Simulation summary

Formula, Symmetry, Case, Method, Remark, Result
(001)-oriented Ruddlesden-Popper Ba2PbO4 surface, -, 6.6 Å slab, PBE+D3(BJ), -, valence band maximum below the vacuum level 3.71 eV
(100)-oriented Ni4As3Bi surface, "Imm2, orthorhombic", 7.3 Å slab, DFT (r2SCAN), doubtful: it includes the strain energy of another functional's geometry, surface energy per unit area 0.74 J/m^2
NbH, "I4/mmm, tetragonal", "point defect Ta_{Nb}, site fraction 1/16", DFT-PBEsol, "doubtful: the cells may differ in a second way, such as a distortion that only some of them made, so their differences needn't come from the stated change", density of states N(E) averaged over approximately E_F ± 0.4 eV 0.471 states/eV per atom
(100)-oriented Ga2AlAsSb2 surface, "Imm2, orthorhombic", 8.6 Å slab, PET-OMat-S (machine-learned potential), -, surface energy per unit area 0.50 J/m^2